First-principles data

Calculations on tetragonal CaFe2Si2(101) [I4/mmm] (3.6 Å thick film) with LDA yield a density of states within about 0.2 eV of the Fermi energy of 1.005 states/eV per atom and a maximum local spin moment of 2.012 Bohr magnetons.
With r²SCAN, we obtain for trigonal NiCu2Zn3(10-10) [P-3m1] (3.5 Å thick film) (remark: doubtful) a density of states within about 0.2 eV of the Fermi energy of 0.384 states/eV per atom.